Calculated properties

r2SCAN+rVV10 run on baddeleyite-type TiO2, SG P21/c, σ_ij = 0 (remark: not checked against measurements; the baddeleyite-type cell is probably only metastable; the baddeleyite-type cell's phonons weren't tested) finished: mean bond distance around Ti = 1.991 Å, effective CN of Ti atoms = 6.5